Calculated properties

formula  case  method  remark  segregation energy from the same sort of site in bulk CuAl2 (negative if bound) (most stable site) [eV]
tantalum substituted on the Cu sublattice at the symmetric (101)[010] tilt grain boundary in θ-CuAl₂  1.08 solute atoms per nm²  RPBE  not checked against measurements; a lower structure of the clean boundary exists  -0.41